Calculated properties

dissociation of adsorbed Si2H6 into adsorbed SiH3SiH2 and adsorbed H on Ni-terminated δ-Ni2Si(100), axes ordered b < a < c, at a CH2CHCH2 precoverage of 2.9 nm⁻², periodic surface cell of 1.05 square nanometres / rev-vdW-DF2 (remark: not checked against measurements; the layer rearranges into a higher form than its reference, and a lower one may exist; it may split as it lands; an adsorbate has partly split) / reaction energy for separately adsorbed reactants and products: -0.25 eV
amorphous In-Ga-Zn oxide (In:Ga:Zn = 2:3:1), Ga atom (bonded to 4 O; to 5 O without the defect; 3.54 Å from the defect) at interstitial H (charge -1; as H on metal; nearest metals Ga at 1.5 Å, Ga at 2.4 Å, Ga at 2.8 Å, Ga at 3.1 Å and Ga at 3.3 Å) / DFT-r2SCAN (remark: not checked against measurements; a learned potential made the glass; usually not the lowest form at this charge; includes a lasting rearrangement of the glass; without the cell's charged background, about 0.2 eV higher per unit of positive charge; with the core hole its sign may differ) / initial-state Ga 1s binding energy relative to the average for gallium in the defect-free film: -0.06 eV / defect-induced initial-state shift in the Ga 1s binding energy of the same atom: -0.16 eV
gallium nitride GaN, Be_i–B_Ga complex, charge 0, C1 but nearly Cs symmetry, local vibrational mode: the 5th highest of 13, shared by the defect's Be and B / DFT-r2SCAN / mode kinetic energy fraction on the defect Be: 0.49 / squared amplitude of the normalised mass-weighted eigenvector on one N atom at a distance of 1.65 Å from the defect Be: 0.25 / mode kinetic energy fraction on the defect B: 0.15 / polar angle θ of the displacement relative to c (defect Be): 11 deg
the aqueous equilibrium [TaO(C3H2O4)(OH)2(H2O)]⁻ + C3H4O4 ⇌ [Ta(C3H2O4)(C3H3O4)(OH)3]⁻ + H2O, ligand, in any protonation state: malonate / ωB97M-V/SMD//B3LYP-D4 with no outer waters (remark: not checked against measurements, and ωB97M-V/SMD's mean absolute error on binding constants is 9.3 log units) / log_10 K (25 °C): 3.7 / standard-state reaction Gibbs free energy (25 °C): -21.2 kJ/mol
hafnium oxide HfO2 in #29, N_O–F_O complex, charge -1, spin 1/2, on the O site with 3 Hf at a mean 2.10 Å and the O site with 4 Hf at a mean 2.18 Å, about C1 symmetry, nucleus: Hf with 7 O at 2.06 to 2.25 Å, 3.15 Å from the atom with the most spin / PBEsol on HSE06 geometries (remark: hardly checked against measurements for such a metal; this charge is never the stable one; the electron may be partly the host's own; the orbital term is left out, and may be large; the isotropic part lacks core polarization) / A_iso(¹⁷⁷Hf): 2.03 MHz / ¹⁷⁷Hf anisotropic hyperfine parameter b (A∥ = a + 2b): 8.28 MHz
gas-phase dissociative ionization e⁻ + Sn(NMe2)2 → Sn(NMe2)⁺ + NMe2 + 2 e⁻ / CCSD(T)//ωB97X-D3(BJ) (remark: not checked against measurements) / reaction threshold energy from thermochemistry at 0 K: 8.93 eV
(CH3)2NNH2* → CH3N(CH2)NH2* + H* on Ru(0001) precovered with 1.3 cod nm⁻², 1.59 nm² cell, cod: 1,5-cyclooctadiene / optB88-vdW//rev-vdW-DF2 (remark: the same calculation in rev-vdW-DF2 missed its lab check on clean surfaces' barriers; any barrier to entering the layer is left out) / apparent activation energy relative to the gas-phase reactant: -0.74 eV
amorphous indium-gallium oxide (1:2 In:Ga), O atom (bonded to 1 In and 3 Ga; 3.52 Å from the defect) at an O vacancy (charge 0; the missing O was bonded to 2 Ga; nearest metals Ga at 1.6 Å, Ga at 1.7 Å, Ga at 2.6 Å, In at 3.3 Å and In at 3.5 Å) / DFT-r2SCAN (remark: not checked against measurements; a learned potential made the glass; with the core hole its sign may differ) / initial-state O 1s binding energy relative to the average for oxygen in the defect-free film: 0.57 eV / defect-induced initial-state shift in the O 1s binding energy of the same atom: -0.14 eV
solid FeMn(acac)3(hfac)2, molecular crystal, space group P-1, 2 formula units per primitive cell, an ordered model of a disordered crystal / rev-vdW-DF2 / density: 1.705 g/cm3
Mo substituting for Ru at the coincidence interface of RuAl(110) with Si-terminated 3C-SiC(111), most stable site, one solute atom per 1.64 nm², matched at 13:20 surface cells, rotated by 16.1°, SiC strained by 0.8% and -1.3% / DFT-r2SCAN (remark: an idealized interface, with no sites tried inside the SiC; the host has moments that may be an artifact) / Voronoi polyhedral volume of the Mo solute atom: 14.8 Å^3
V_N near the HfO2/GaN(0001) interface, 6.2 Å into the GaN from interface 2 (N-face (000-1) GaN against HfO2), site bonded to 4 Ga / TASK (remark: one site in one model; one charge is only metastable; the same calculation in HSE06 missed its lab check) / (+2/+1) charge transition level above the VBM of GaN: -0.06 eV
aluminum nitride AlN, Si_Al–Ca_Al complex, charge +1, spin 1/2, about C1 symmetry, nucleus: Ca with 5 N at 2.17 to 2.88 Å, part of the defect, 2.22 Å from the atom with the most spin / DFT-HSE06 / ⁴³Ca quadrupolar coupling constant CQ: -3.15 MHz / asymmetry parameter η: 0.25 / Voronoi spin population of the atom: 0.048 electrons / atomic s spin population ρs (PAW sphere): 0.005 electrons / net p-electron spin within the atom's projector augmented-wave sphere: 0.014 electrons / integrated d spin density inside the atomic PAW sphere: 0.032 electrons
ZnO (space group P63mc) doped with 1.2×10²¹ cm⁻³ Mn (2.78% of the Zn sublattice), non-SOC calculation, ordered array of neutral impurities, host at its undoped r2SCAN lattice constants / HSE06 on r²SCAN geometries (remark: not checked against measurements) / calculated host Eg without dopants: 2.514 eV / calculated eigenvalue gap between occupied and empty bands of the doped system on the k-mesh used: 1.850 eV
one H atom filling a single Si vacancy 5.0 Å beneath the Si/Ti-terminated (210) facet of TiSi, axes b < c < a, H sits at the side of the vacancy, whose formation is included / BEEF-vdW on rescaled rev-vdW-DF2 geometries (remark: the same calculation in rev-vdW-DF2 missed its lab check on pure metals) / E_sub(H_Si), references ½ H2 gas and solid Si: 2.00 eV
ZrO2 (orthorhombic, Pca21, polar) with 1.56% of the anions replaced by N and 1.56% by H, Zr32O62NH supercell, zero stress / r²SCAN+rVV10 / effective coordination number of H: 2.8 / average first-shell bond length of H: 2.182 angstrom
(101) surface of α-cristobalite SiO2 with 4.9 Q³ silanols/nm², band of the Mo-O stretch of O bonded to Mo and Si (mixed with the Si-O stretch of O bonded to Mo and Si; bend of OH bonded to Si; one mode per cell) at the reacting site after the step O-H* + MoCl5 → O-MoCl4* + HCl, slab model with a cell area of 1.6 nm² / rev-vdW-DF2 (remark: not checked against measurements; the product may have lower forms) / infrared intensity I⊥ (per cell, field perpendicular to the surface plane): 490 km/mol
decomposition of surface-bound CHCCHCHCHCCH to surface-bound CHCCHCHCHCC and hydrogen adatom on Rh(100) / rev-vdW-DF2 (remark: this method missed its lab check) / activation barrier relative to the adsorbed reactant: 0.88 eV
near-interfacial V_O defect with one F atom added, a-Al2O3 on a-SiO2, d_int = 0.5 Å (in a-SiO2, from interface #1) / DFT-HSE06 (remark: one site in one model; this method missed its lab check) / a_iso (27Al, atom with the most spin, q = 0): 447.4 MHz
vanadium nitride VN in #187, diffusion of interstitial fluorine, kick-out of N by F, fastest direction, nearly isotropic, 1 bar each of HF and H2, dilute limit, no compound formation / RPBE + harmonic transition-state theory on rescaled r²SCAN geometries and vibrations (remark: not checked against measurements; a lower path may have been missed) / log10 permeability in atoms/(m·s) at 100 °C: -99.8 / log10 permeability in atoms/(m·s) at 400 °C: -47.4 / log10 permeability in atoms/(m·s) at 800 °C: -23.0
(110) face of GaSb with no adsorbed species, recoil ejection of Sb from the surface, single trajectory, topmost Sb bonded to 3 Ga atoms of the slab and given 7.927 eV of kinetic energy along the outward normal, 1.58 nm² supercell, T = 0 K / r²SCAN molecular dynamics / antimony height increase Δh at 15.53 fs: 0.54 angstrom / antimony height increase Δh at 32.18 fs: 1.08 angstrom / antimony height increase Δh at 47.83 fs: 1.52 angstrom / antimony height increase Δh at 69.57 fs: 2.04 angstrom / antimony height increase Δh at 95.33 fs: 2.56 angstrom / antimony height increase Δh at 125.38 fs: 3.05 angstrom
gallium phosphide GaP, H_i–S_P complex, charge 0, atom: P with 4 Ga at 2.33 to 2.37 Å, 2.8 Å from the defect / HSE06 ΔSCF on r²SCAN geometries (remark: such values missed their lab check, which had only other elements; one k-point can split like atoms by about 0.3 eV) / P 2p core-level binding energy shift from the defect-free crystal: -0.15 eV
Ir(111) (clean surface), ordered monolayer of the thiol C11H25NS (R-SH → RS* + ½ H2, R = 11-aminoundecyl) / optB88-vdW on rev-vdW-DF2 geometries (remark: not checked against measurements; a thicker slab probably binds a little more strongly; a small difference, which magnifies errors) / reaction energy ΔEr per molecule inserted into the monolayer (from 3.93 to 4.49 molecules/nm², negative if downhill): -2.8 eV / reaction energy ΔEr per molecule inserted into the monolayer (from 4.49 to 5.24 molecules/nm², negative if downhill): -1.6 eV
amorphous InGaZnO4 of low density (5.24 g/cm³), Zn atom (bonded to 4 O; 3.79 Å from the defect) at an O vacancy with one H 3.7 Å away (charge -1; as H on metal; the missing O was bonded to 1 In and 2 Zn; the metals nearest to the vacant site are In at 1.7 Å, Zn at 1.8 Å, Zn at 1.9 Å, Zn at 2.5 Å and Zn at 3.2 Å) / HSE06 on r²SCAN geometries (remark: such values missed their lab check; a learned potential made the glass; metals trap two of the electrons, and in HSE06 such forms are almost never as stable as charge +1) / ⁶⁷Zn C_Q: -29.2 MHz
the aqueous cleavage of the Si-O bond of Si(OH)3-OPO(OH)2 (a cluster model of phosphosilicate glass) by HF with H3O⁺, 3 further explicit waters, etchant at 1 mol/L, its parts already together, associative path / LC-ωPBE-D3(BJ)/SMD//B3LYP-D4 (remark: this method missed its lab check) / Gibbs free energy of the second intermediate (adduct) relative to the separated reactants at 25 °C: -13.6 kJ/mol
gallium aluminum nitride GaAl7N8 in #8, Au_i center, chemically ordered alloy / DD-RSH-CAM (remark: this charge state isn't settled) / r_min(Au–N), charge state q = +3: 2.17 angstrom / r_min(Au–N), charge state q = +2: 1.91 angstrom
GaN:Bi (P6₃mc) with [Bi] = 6.1×10²⁰ cm⁻³ (1.39% of N sites), periodic doping, neutral charge state, lattice vectors held at pristine r2SCAN values, 3m symmetry at the dopant / DFT-r2SCAN (remark: not checked against measurements) / average first-shell distance around bismuth: 2.410 angstrom / shortest distance from Bi to an atom in its first coordination shell: 2.408 angstrom / max. Bi NN distance: 2.417 angstrom / deviation of the bismuth position from the ideal site: 0.08 angstrom / mean nearest-neighbour distance at the substitution site in the pristine host: 1.948 angstrom
W2C (tungsten semicarbide) in P-31m, no. 162, Mn replacing C, lowest-energy inequivalent site, rich limits bounded by the elemental phases or spontaneous vacancy formation, competing compounds not considered / PBEsol on r²SCAN geometries (remark: not checked against measurements) / dissolution energy of Mn from bulk Mn (W-rich): 3.46 eV / dissolution energy of Mn from bulk Mn (C-rich): 3.67 eV
AlH(N(CH3)2) adsorbed on Al/Cu-terminated θ-CuAl2(101) / RPBE//rev-vdW-DF2 (remark: the same calculation in rev-vdW-DF2 missed its lab check) / formation energy (reference phases: Al(s), CH4(g), NH3(g), H2(g)): 1.83 eV
clean β-Si3N4(0001) surface, O atom (bonded to C, and to Si of the surface; O-C 1.34 Å, O-surface Si 1.65 Å) of intact adsorbed dicobalt hexacarbonyl tert-butylacetylene, at a coverage of 0.67/nm² / r²SCAN on r²SCAN+rVV10 geometries (remark: the surface is metastable, as it has a lower form; partly dissociated, with a bond stretched by over 18%; at best metastable, as a reacted form is lower; a bond of the surface opens) / ground-state QTAIM charge of O: -1.39 e / final-state Bader charge of O, including the core-hole charge: -0.81 e / change in adsorbate Bader electron population from the ground state to the core-hole state (overestimates electron transfer): 0.33
iridium oxide IrO2 in #136, antimony diffusion by exchange with a vacancy, substituting for Ir, as a complex with a vacant Ir site / PBEsol on r²SCAN geometries (remark: not checked against measurements; a structure wasn't relaxed in its final electronic state; activation energies built on it missed their lab check) / 3D migration barrier: 4.90 eV / peak energy of the highest impurity–vacancy exchange step, measured from the most strongly bound impurity–vacancy pair: 3.31 eV
PSG with a cation fraction P/(P + Si) of 1/9 (model Si32P4O74), one Ar atom, at one cell's bottleneck, in a ring of 9 Si, 1 P and 10 O atoms, centred 1.56 Å from the nearest atom of the undisturbed glass, closest contact Ar to O 2.63 Å / transition-state theory on r²SCAN+rVV10 (remark: not checked against measurements; the glass is a bond-switching model; uncertain by an order of magnitude or more; a real film may be far more permeable) / decimal logarithm of the permeability P (mol m⁻¹ s⁻¹ Pa⁻¹) of that simulation cell in the dilute-gas limit at 25 °C: -39.4 / decimal logarithm of the permeability P (mol m⁻¹ s⁻¹ Pa⁻¹) of that simulation cell in the dilute-gas limit at 200 °C: -30.0 / decimal logarithm of the permeability P (mol m⁻¹ s⁻¹ Pa⁻¹) of that simulation cell in the dilute-gas limit at 400 °C: -25.3 / decimal logarithm of the permeability P (mol m⁻¹ s⁻¹ Pa⁻¹) of that simulation cell in the dilute-gas limit at 900 °C: -20.5
reaction Mo((CH3)3CN)2(N(CH3)2)2* → Mo((CH3)3CN)2(CH3NCH2)(N(CH3)2)* + H* on Mo(110) precovered with 14.3 Al per nm², periodic surface cell of 1.75 square nanometres / rev-vdW-DF2 / C-H bond length in the transition state (breaking bond): 1.48 angstrom / ν‡ (magnitude of the imaginary frequency, fixed slab): 1198 cm^-1 / net adsorbate charge at the transition state from Bader analysis: -2.80 e / ZPE correction to the forward barrier: -0.22 eV